1. CsCl-type NiAl bicrystal with Sn-for-Al substitution at its Σ5 (310)[001] symmetric tilt boundary, GB solute coverage = 1.29 atoms nm⁻²: r2SCAN (remark: not checked against measurements) segregation energy from the same sort of site in bulk NiAl (negative if bound) at the most stable site -0.89 eV